{"compound": "the gas-phase reaction Mo((CH3)3CN)2Cl2 → Mo((CH3)3CN)(NH)Cl2 + CH3C(CH2)CH3", "method": "transition-state theory on ωB97M(2)//PBE0-D3(BJ) with Lindemann falloff", "remark": "the same calculation in ωB97M-V missed its lab check on main-group rates", "log10 of the rate constant in s⁻¹ (300 °C, in 100 Pa of N2)": -6.9}
{"compound": "gas-phase reaction ZrCl3(StBu) → ZrCl3 + StBu", "method": "a collision-limit estimate on CCSD(T)//PBE0-D3(BJ)", "remark": "not checked against measurements", "log10 of an upper bound on the high-pressure rate constant in s⁻¹ (200 °C)": -19.9, "log10 of an upper bound on the high-pressure rate constant in s⁻¹ (300 °C)": -13.1, "log10 of an upper bound on the high-pressure rate constant in s⁻¹ (400 °C)": -8.3}
{"compound": "amorphous phase of In-Ga-Zn-O with 2:1:1 cation stoichiometry", "system": "O atom (bonded to 2 In and 1 Zn at 1.98 to 2.20 Å), defect-free, melt-quenched sample 1", "method": "r2SCAN with semicore states", "remark": "such values missed their lab check; a learned potential made the glass", "quadrupole coupling C_Q of ¹⁷O [MHz]": 1.86}
{"compound": "HZO", "space_group": "No. 65", "system": "aluminum interstitial defect", "method": "DD-RSH-CAM", "remark": "this charge state isn't settled", "distance from the Al atom to its nearest neighbour, O (charge +3) [Å]": 1.78, "distance from the Al atom to its nearest neighbour, O (charge +2) [Å]": 1.78, "distance from the Al atom to its nearest neighbour, O (charge 0) [Å]": 1.77}
{"compound": "gas-phase reaction HfH4 + NH3 → HfH3(NH2) + H2", "method": "transition-state theory on ωB97M-V//PBE0-D3(BJ)", "remark": "not checked against measurements; the reactants first form a complex; the barrier from the reactants' complex may be much higher", "log10 of the rate per molecule in s⁻¹ under 100 Pa of the co-reactant (200 °C)": 5.7, "log10 of the rate per molecule in s⁻¹ under 100 Pa of the co-reactant (300 °C)": 5.5, "log10 of the rate per molecule in s⁻¹ under 100 Pa of the co-reactant (400 °C)": 5.3}
{"compound": "interstitial H in a-InGaZnO4 cooled at a rate of 270 K ps⁻¹", "system": "168-atom supercell, sample 1", "method": "r2SCAN + transition-state theory", "remark": "a learned potential made the glass; not checked against measurements", "ratio of the proton's diffusivity to the deuteron's (at 100 °C)": 1.7, "ratio of the proton's diffusivity to the deuteron's (at 200 °C)": 1.7, "ratio of the proton's diffusivity to the deuteron's (at 300 °C)": 1.6, "ratio of the proton's diffusivity to the deuteron's (at 400 °C)": 1.6}
{"compound": "bare (0001) face of cobalt", "system": "reaction Ru(EtCp)2 → C14H17Ru* + H* (by C-H scission; Ru(EtCp)2 = bis(ethylcyclopentadienyl)ruthenium) at a full inhibitor layer of butanethiol (bound by BuSH → C4H9S* + ½ H2; 6.1 per nm²), 1.47 nm² surface unit cell", "method": "rev-vdW-DF2//r2SCAN+rVV10", "remark": "not checked against measurements; a surface atom is drawn up, over an unknown barrier; from a constrained structure, not a true saddle", "transition-state energy (relative to the separated reactants) [eV]": 4.75, "activation barrier (from the adsorbed state) [eV]": 5.20, "shift of the transition-state energy by the inhibitor (inhibited less uninhibited surface, each at its best site) [eV]": 5.13}
{"compound": "near-interfacial V_O in an amorphous Al2O3/InGaZnO4 bilayer, both layers amorphous", "system": "5.1 Å deep in a-InGaZnO4 from interface 2, bonded to 2 In and 2 Zn, for EF at the valence band edge of a-InGaZnO4 and O2 molecules as the reservoir", "method": "HSE06", "remark": "one site in one model; not converged with the cell's size; not checked against measurements", "formation energy (charge +1) [eV]": 1.11, "formation energy (charge 0) [eV]": 3.13}
{"compound": "amorphous In-Ga-Zn oxide (In:Ga:Zn = 5:1:6)", "system": "18 non-hydroxyl O atoms (those within 4 Å of the defect) at an O vacancy holding two H (charge +2; as one H on metal and a hydroxyl; the missing O was bonded to 3 In; nearest metals In at 2.0 Å, In at 2.3 Å, In at 2.6 Å, In at 2.9 Å and In at 3.3 Å)", "method": "r2SCAN", "remark": "not checked against measurements; a learned potential made the glass; without the cell's charged background, about 0.2 eV higher per unit of positive charge", "mean initial-state O 1s binding-energy shift (relative to the same atoms without the defect) [eV]": 0.21}
{"compound": "Mo", "space_group": "Im-3m", "system": "Sn on Mo's site", "method": "PBEsol", "remark": "this method missed its lab check", "relaxation volume [Å³]": 3.8, "slope of the formation energy with tensile biaxial strain in the (110) plane [meV/%]": -72, "slope of the formation energy with tensile strain under uniaxial stress along [100] [meV/%]": -32}
{"compound": "bare Ru(0001)", "system": "RuO4 adsorbed on a full inhibitor layer of acetic acid (bound by AcOH → C2H3O2* + ½ H2; 7.6 per nm²), 1.57 nm² cell, gas at 10 Pa", "method": "transition-state theory on r2SCAN+rVV10", "remark": "not checked against measurements; each molecule is taken to wait as the bound ion; the adsorbed precursor is ionized, so this holds only at about one per cell; with estimated vibrations", "log10 of the equilibrium fractional coverage by the intact molecule, ignoring reactions (250 °C)": -1.2}
{"compound": "diamond cubic Si", "space_group": "Fd-3m", "system": "interstitial Fe, charge +1, spin 3/2, about C3v symmetry", "method": "r2SCAN on HSE06 geometries", "net spin on all the Fe atoms [electrons]": 2.56, "net spin on all the Si atoms [electrons]": 0.44}